Computed values

## aqueous cleavage of the Si-O bond of Si(CH3)2(CH2OC(O)(C(CH3)(=CH2)))-OCH2CH3 by acid hydrolysis with H3O⁺, explicit solvation by 3 further H2O, 1 mol dm⁻³ etchant, by an associative mechanism
ωB97M-V/SMD//B3LYP-D4 results
remark: this method missed its lab check
electronic energy of the reactant complex relative to the separated reactants: -53.9 kJ/mol
electronic energy of the first transition state relative to the separated reactants (Si-O forms and H transfer): -11.1 kJ/mol
electronic energy of the intermediate relative to the separated reactants (adduct): -27.7 kJ/mol
electronic energy of the second transition state relative to the separated reactants (Si-O breaks and H transfer): 3.2 kJ/mol
electronic energy of the product complex relative to the separated reactants: -54.2 kJ/mol

## monoclinic ZrO2 (space group P21/c), Ge on Zr's site next to interstitial F, charge -1, on the O site with 3 Zr at 2.05 to 2.16 Å, atom: F with 3 Zr at 2.17 to 2.45 Å, 7 O at 2.39 to 2.77 Å and 1 Ge at 2.71 Å, part of the defect
r²SCAN results
Bader charge of F (ground state): -0.80 e

## reaction MoCp(CO)(NO)* → MoCp(NO)* + CO* on Mo(321)
RPBE//rev-vdW-DF2 results
remark: the barrier may be far too high, as the path may not begin at the reactant's lowest pose; only an estimate, as no saddle converged; the top lies below the separated reactants or products
activation barrier from the adsorbed reactant: 0.35 eV

## a free-standing (100) film of 6 cation layers cut from rutile (P42/mnm) SnO2, bare
one-shot HSE06 on r2SCAN+rVV10 orbitals and geometries results
remark: not checked against measurements; a one-shot gap may be too wide; the k-mesh can miss a band edge
electron affinity (from the bulk band edge, mean of both faces): 6.37 eV

## Ge_Ti in TiSi$_2$(111) (C54 phase, Si-terminated, site depth 1.8 Å), unit cell with a < b < c, Ge leaves the site during geometry optimization
rev-vdW-DF2 results
remark: this method missed its lab check on pure metals; the clean surface is partly reconstructed
substitution energy (Ge taken from solid Ge, Ti returned to solid Ti): 2.97 eV
segregation energy (from the like site 4.7 Å deep, negative if this site is favored): -1.30 eV

## clean (110)-oriented RuAl surface, F atom (bonded to Al and Ru of the surface) of reacted SiF4 (split into F3Si (on Ru) and F (on Al and Ru)), coverage 1.00 × 10¹⁴ cm⁻²
r2SCAN+rVV10 results
remark: other products may be lower
bond length F-Al (to the surface): 1.77 Å
bond length F-Ru (to the surface): 2.37 Å
height above the adsorbate-free surface's top heavy atom: 1.4 Å

## C_3≡Si• defect near the interface of SiO$_2$ on the polar faces of 4H-SiC, 0.8 Å into the 4H-SiC from interface 1, the Si face, (0001), of 4H-SiC against SiO2, total charge 0, reaction: Si-H → bare Si + H in a nearby bond
RPBE results
remark: one path at one site in one model; the bonds that change differ from those named; a lower spin state wasn't relaxed; the same calculation in HSE06 missed its lab check
energy of the transition state relative to the neutral passivated site alone: 3.92 eV

## near-interfacial V_O in an amorphous Al$_2$O$_3$/SiO$_2$ bilayer, both layers amorphous, 6.1 Å into the amorphous SiO2 from interface 1, total charge 0, reaction: among the atoms of Si-Si + H2, a step that breaks H-H and forms Si-H and Si-H
HISS results
remark: one path at one site in one model; a more direct path may be much lower; may include a change elsewhere in the stack; not checked against measurements
forward barrier: 1.04 eV
reverse barrier: 4.29 eV